First-principles data

r2SCAN predicts that Ag₂CrCO₂F₆(001) surface [P-1, triclinic] has a surface energy of 0.1 J m-2.
r2SCAN+rVV10 gives the (001) surface of LaNdMn2As2Te2 [P21/m] a surface energy of 0.5 J m-2.
r2SCAN predicts that MnCoRhSb(111) surface [F-43m, cubic] has a surface energy of 1.6 J m-2.
r2SCAN predicts that VMo(310) surface [Pm-3m, cubic] has a surface energy of 3.2 J m-2.
r2SCAN+U+rVV10 predicts that Cs₂MnCl₆(211) surface [Fm-3m, cubic] (remark: may be polar) has a surface energy of 0.3 J m-2.
r2SCAN+U gives FeMoF₆(011) surface [Imma, orthorhombic] a surface energy of 0.6 J m-2.
r2SCAN predicts that Cs₅Ge₂TeS₆(001) surface [C2/m, monoclinic] has a surface energy of 0.1 J m-2.
r2SCAN gives delafossite CuCoO₂(11-20) surface [R-3m, rhombohedral] (spin-unpolarized) a surface energy of 1.8 J m-2.
r2SCAN predicts that ordered ScSe₀.₅S₀.₅(01-15) surface [R3m, rhombohedral] has a surface energy of 0.8 J m-2.
r2SCAN+rVV10 gives the (201) surface of SiO2 [C2] a surface energy of 1.1 J m-2. Experimentally, SiO2 (phase not stated) has a mean surface energy of 0.307 J/m² (silica).
r2SCAN gives the (5-4-13) surface of TaMn2Fe6 [R-3] a surface energy of 2.4 J m-2.
r2SCAN predicts that the (111) surface of GeTcO4 [P21/c] has a surface energy of 1.4 J m-2.